HSE run on β-Ga2O3 (C2/m), Fe on Ga's site next to interstitial H, charge 0, spin 2, on the Ga site with 6 O at a mean 2.00 Å, about C1 symmetry, nucleus: O with 1 H at 0.99 Å, 2 Ga at 1.90 to 2.07 Å and 1 Fe at 2.30 Å, 2.3 Å from the atom with the most spin finished: net p spin on the atom (in its PAW sphere) = 0.014 electrons
HSE run on wurtzite ZnO (P63mc), Ag on Zn's site next to Mg on Zn's site, charge 0, spin 1/2, about C1 symmetry, nucleus: Ag with 4 O at 2.08 to 2.29 Å, part of the defect and with the most spin (remark: transition-metal guests' couplings missed their lab check; the orbital term is left out, and may be large) finished: isotropic ¹⁰⁷Ag hyperfine coupling a = 59.0 MHz, axial ¹⁰⁷Ag hyperfine coupling b (A∥ = a + 2b) = -26.3 MHz
r²SCAN+rVV10 run on (0001)-oriented wurtzite ZnO between short-circuited carbon-terminated TiC(111) electrodes, 8 cation planes thick, rock-salt TiC strained to fit the film, abrupt single-domain model (remark: not checked against measurements; the electrode is strained by up to 5.7%; an electrode reconstructed; sensitive to the k-mesh; a band edge is near the Fermi level in r2SCAN+rVV10, so carriers may spill into the film) finished: electric displacement field in the film's middle = 89.5 μC/cm²
transition-state theory on r²SCAN+rVV10 run on amorphous MgAl2O4, one triplet O2 molecule (remark: not checked against measurements; a learned potential made the glass; the search can miss sites where the gas takes an electron or reacts; for the intact gas, which may also react with the glass; uncertain by an order of magnitude or more; a real film may be far more permeable; in some cells the gas is partly an ion, which semilocal DFT favours, or some of the gas's spin passes to the glass, or one of the path's saddles is unconfirmed, so the barrier may be too low, or a lower path may be missing, or what the saddle joins is unconfirmed, or another electronic state may be lower, or the top is approximate, as no saddle converged, or the gas reacts beyond the saddle, or the barrier is only a lower bound for its path) finished: log10 of the permeability in mol/(m s Pa) (dilute gas, 25 °C, median over 5 cells) = -69.5, log10 of the permeability in mol/(m s Pa) (dilute gas, 200 °C, median over 5 cells) = -49.6, log10 of the permeability in mol/(m s Pa) (dilute gas, 400 °C, median over 5 cells) = -39.6
r²SCAN run on amorphous 3:2:1 indium-gallium-zinc oxide, O atom (bonded to 1 In, 1 Ga and 1 Zn; 2.54 Å from the defect) at an O vacancy with one H 2.0 Å away (charge -1; as H on metal; the missing O was bonded to 3 In and 1 Ga; the metals nearest to the vacant site are Ga at 1.8 Å, In at 1.8 Å, In at 2.2 Å, In at 2.4 Å and Ga at 3.8 Å) (remark: not checked against measurements; a learned potential made the glass; it may ionize in a larger cell; metals trap two of the electrons, and in HSE06 such forms are almost never as stable as charge +1; without the cell's charged background, about 0.2 eV higher per unit of positive charge; with the core hole its sign may differ) finished: initial-state O 1s binding-energy shift (relative to its element's mean in the defect-free film) = -0.23 eV, initial-state O 1s binding-energy shift (relative to the same atom without the defect) = -0.28 eV
r²SCAN ΔSCF run on amorphous In-Zn oxide (In:Zn = 2:1), In atom (neighbours O at 2.12, 2.13, 2.14 and 2.14 Å; H at 1.87 Å; nearest metal In at 3.13 Å; 1.87 Å from the defect) at interstitial H (charge -1; as H on metal; nearest metals In at 1.9 Å, In at 2.0 Å, Zn at 2.5 Å, Zn at 2.8 Å and In at 3.0 Å) (remark: not checked against measurements; a learned potential made the glass; usually not the lowest form at this charge; without the cell's charged background, about 0.2 eV higher per unit of positive charge) finished: core-level In 3d binding-energy shift (relative to its element's mean in the defect-free film) = -0.06 eV
rev-vdW-DF2 run on Pd(111) with O at the transition state for inward diffusion, the most weakly bound atom of an adsorbed layer of 5.0 O atoms/nm² (3 per cell), with the others left on the surface, between its most stable site up to 2.15 Å deep and that 2.15 to 4.3 Å deep finished: vibrational frequency of O in the fixed host (lower of two modes across the path) = 627 cm⁻¹, vibrational frequency of O in the fixed host (higher of two modes across the path) = 629 cm⁻¹
PBEsol on r²SCAN geometries run on added nickel atom in amorphous SiOₓ at x = 1.5, mean over cells' lowest sites (remark: not checked against measurements; the glass is a bond-switching model; this method may prefer other sites; inside a band) finished: transition level above valence band (+2/+1) = -0.76 eV, transition level above valence band (+1/0) = -0.06 eV
CCSD(T)//ωB97X-D3(BJ) run on the gas-phase ion-pair formation e⁻ + NMe2Pr → nPr⁻ + NMe2⁺ (rearranged) + e⁻, parent molecule: N,N-dimethylpropylamine (remark: not checked against measurements) finished: thermochemical threshold energy at 0 K = 9.09 eV
HISS run on α-Al2O3 (R-3c), interstitial N, net spin 1 μB at charge +2 and 2 μB at charge +1 (remark: the same atoms are lower as another defect) finished: mass-weighted displacement ΔQ between the charge states (+2/+1) = 3.82 amu^½ Å, largest displacement of an atom between the charge states (+2/+1) = 0.62 Å
DD-PBE0 run on interstitial H in amorphous In2O3 (in cells of 150 atoms), 150-atom sample no. 3, Fermi level at the conduction band minimum, against ½H2 (remark: a learned potential made the glass; not checked against measurements) finished: formation energy at the most stable site (charge +1) = -1.41 eV, formation energy at the most stable site (charge -1, counting only the hydride at -1) = 1.23 eV, formation energy at the most stable site (charge -1, as a hydroxyl beside two trapped electrons) = 1.11 eV
HSE06-D3//r²SCAN+rVV10 run on SiH2I2/α-cristobalite SiO2(101) with 4.9 F nm⁻², coverage 0.61 per nm², intact (remark: not checked against measurements) finished: adsorption energy (negative if bound) = -0.60 eV
LAK ΔSCF on r²SCAN geometries run on amorphous 5:1:6 indium-gallium-zinc oxide, In atom (with a share of the trapped electrons; neighbours O at 2.20, 2.20, 2.21 and 2.60 Å; nearest metal In at 3.06 Å; 1.67 Å from the defect) at an O vacancy (charge 0; the missing O was bonded to 2 In and 2 Zn; nearest metals In at 1.7 Å, Zn at 1.7 Å, In at 2.4 Å, Zn at 2.7 Å and Zn at 3.1 Å) (remark: not checked against measurements; a learned potential made the glass) finished: core-level In 3d binding-energy shift (relative to its element's mean in the defect-free film) = -0.38 eV
r²SCAN ΔSCF run on zinc-blende SeZn (F-43m, cubic), Cu_Zn, charge -1, atom: Se with 1 Cu at 2.41 Å and 3 Zn at 2.42 Å, 2.4 Å from the defect (remark: such values missed their lab check, which had only other elements) finished: core-level Se 3d binding-energy shift (relative to the perfect crystal) = -0.62 eV, initial-state part of the Se 3d shift (relative to the perfect crystal) = -0.61 eV, final-state (screening) part of the Se 3d shift (relative to the perfect crystal) = -0.01 eV
GGA-PBEsol run on Zn0.67Mg0.33O with 12.5% cation-site Sc doping compensated by 6.25% cation-site vacancies in the layered-hexagonal (h-BN-type) phase, layers held planar, stress-free, one quasi-random Zn23Mg16Sc6O48 cell (remark: not checked against measurements) finished: energy relative to the wurtzite phase = -6.2 meV per formula unit
rev-vdW-DF2 run on bare RuO2(110) surface, ordered monolayer of the phosphonic acid C18H39O3P (R-PO(OH)2 → RPO3H* + H*, R = octadecyl, H* on a surface anion), 5.1 molecules per nm², 2 per cell (remark: not checked against measurements; r2SCAN+rVV10's magnetism here may be an artefact; not every molecule is bonded to the surface; protons moved, so the layer isn't quite the equation's product; without spin, though the layer may be magnetic) finished: reaction energy per molecule (from the uncoated surface and the gas, negative if favourable) = -3.79 eV, reaction energy per area (from the uncoated surface and the gas, negative if favourable) = -19.3 eV/nm²
r²SCAN+rVV10 on rev-vdW-DF2 geometries run on Ta(110) (clean surface), ordered monolayer of the alcohol C18H38O (R-OH → RO* + ½ H2, R = octadecyl) (remark: not checked against measurements; a small difference, which magnifies errors) finished: reaction energy per added molecule (on going from 3.72 to 4.35 per nm², negative if favourable) = -3.1 eV, reaction energy per added molecule (on going from 4.35 to 5.21 per nm², negative if favourable) = -3.8 eV
ωB97X-D3(BJ) run on gaseous Ga(C2H5)2F finished: dipole moment = 2.78 D
ωB97X-D3(BJ) run on gas-phase reaction between AlCl3 and GeH3 yielding AlCl2 and GeH3Cl by abstraction finished: reaction entropy at 298 K and 1 bar = 10.5 J/(mol K), zero-point contribution to the reaction enthalpy = 6.2 kJ/mol
PBEsol on r²SCAN+rVV10 geometries run on m-HfO2 (101) slab in vacuum (P21/c, 8 cation layers), with 3 H2O taken up on each face per 41 Å² cell (remark: not checked against measurements; sensitive to the arrangement of H) finished: magnitude of the difference between its faces' vacuum levels = 0.00 eV
HSE run on an O vacancy with added S near the interface of amorphous HfO2 on amorphous In3GaZn2O8, 0.5 Å into the amorphous In3GaZn2O8 from interface 1 (remark: one site in one model; a lower structure may be missing; includes a wider rearrangement of the stack; not checked against measurements) finished: binding energy (positive if bound) relative to a free S atom (Fermi level at the VBM of amorphous In3GaZn2O8) = 9.32 eV, binding energy (positive if bound) relative to a free S atom (Fermi level at mid-gap of amorphous In3GaZn2O8) = 4.79 eV
r²SCAN+rVV10 run on La,Sc-codoped polar orthorhombic (Pca2_1) ZrO2 with La on 3.12% and Sc on 3.12% of the cation sites and compensating vacancies on 1.56% of the O sites, stress-free, one quasi-random Zr30LaScO63 cell finished: effective coordination number of La = 6.3, mean bond length of La = 2.398 Å, effective coordination number of Zr = 6.6, mean bond length of Zr = 2.143 Å, effective coordination number of Sc = 6.7, mean bond length of Sc = 2.172 Å
r²SCAN+rVV10 run on Se-doped monoclinic ZrO2 (P21/c) with Se on 3.12% of anion sites, stress-free, Zr32O62Se2 cell finished: mean Born effective charge of Zr = 5.33 e, mean Born effective charge of O = -2.69 e, mean Born effective charge of Se = -1.83 e
TASK run on •N≡Si2Ga dangling bond with an added F, near the interface of Si3N4 on polar-face Al0.25Ga0.75N, 1.1 Å into the amorphous Si3N4 from interface 1, the metal face, (0001), of Al0.25Ga0.75N against Si3N4 (remark: one site in one model; one charge is only metastable; the glass itself may hold the carrier; a lower structure may be missing; the passivant doesn't stay bonded at the defect; the defect moves or rebonds away from this site; the carrier is trapped on other atoms nearby; the same calculation in HSE06 missed its lab check) finished: transition level above valence band of Al0.25Ga0.75N (+1/-1) = 0.38 eV
r²SCAN run on InGaZnO4 (amorphous), In atom (bonded to 5 O; 3.04 Å from the defect) at an O vacancy with one H 2.3 Å away (charge +1; as H on metal; the missing O was bonded to 1 In, 1 Ga and 2 Zn; the metals nearest to the vacant site are Ga at 2.0 Å, Zn at 2.2 Å, Zn at 2.4 Å, In at 3.0 Å and Ga at 3.1 Å) (remark: such values missed their lab check, which had only other elements; a learned potential made the glass) finished: quadrupole coupling C_Q of ¹¹⁵In = -182 MHz, field-gradient asymmetry η = 0.47
r²SCAN+rVV10 run on otherwise H-covered Ge(001)-2×1, reaction In(CH3)3(g) → In(CH3)2* + CH3* (dissociative adsorption) at the two atoms of one dimer (bare Ge and bare Ge), 2.56 nm² cell finished: length of the new In-Ge bond in the product = 2.62 Å, length of the new C-Ge bond in the product = 1.97 Å
PBEsol ΔSCF on r²SCAN+rVV10 geometries run on bare Cu2O(111) surface, O atom (bonded to H and C, and to Cu of the surface; donating an H bond to O) of intact adsorbed MeOH, coverage 0.81 per nm² (remark: its lab check passed, but had no case like this; another termination may be more stable; the surface is metastable, as it has a lower form; includes a rearrangement of the slab) finished: core-level O 1s binding energy (from the vacuum level of the adsorbate-free surface, calibrated to one measured line) = 538.97 eV, core-level O 1s binding-energy shift (relative to the substrate's own line) = 2.96 eV
PBE0-D3(BJ)//ωB97X-D3(BJ) run on initial complex formed between Ta(CH3)3Cl2 and HCl in the gas phase before protolytic cleavage to Ta(CH3)2Cl3 and CH4, singlet (remark: not checked against measurements) finished: enthalpy at 298 K relative to the separated reactants = -12.2 kJ/mol
r²SCAN run on B4C (Cm), Br on C's site, on the 2a site with 4 B neighbours at a mean 1.56 Å (remark: this charge state isn't settled) finished: distance from the Br atom to its nearest neighbour, B (charge -2) = 1.95 Å, displacement of the Br atom from the lattice site (charge -2) = 0.41 Å, distance from the Br atom to its nearest neighbour, B (charge -3) = 1.95 Å, displacement of the Br atom from the lattice site (charge -3) = 0.41 Å
r²SCAN+rVV10 with HSE06 band edges run on ordered AlSb0.5As0.5 (P-4m2, tetragonal), Rh_Al, an ordered alloy (remark: a charge may not be stable) finished: highest stable charge = 2 e
r²SCAN with half a core hole run on amorphous ternary oxide containing gallium and zinc in a mole ratio of 1 to 1, O atom (neighbours Zn at 1.86 Å (which has 5 O), Ga at 1.88 Å (5 O), Zn at 1.94 Å (5 O)), defect-free, quenched sample 8, 1 eV broadening, energy scale calibrated to ZnO's measured peak (remark: not checked against measurements; a learned potential made the glass) finished: peak cross-section of the O K-edge absorption (1st of 2 peaks) = 1.12 Mb, peak cross-section of the O K-edge absorption (2nd of 2 peaks) = 0.51 Mb
HSE06+D3(BJ) run on H-decorated V_O near the interface between amorphous HfO2 and monolayer MoS2, 1.1 Å into the amorphous HfO2 from interface 1 (remark: one site in one model; the passivant doesn't stay bonded at the defect; this method missed its lab check) finished: isotropic Mo-95 hyperfine coupling of the atom with the most spin (charge state +2) = -20.1 MHz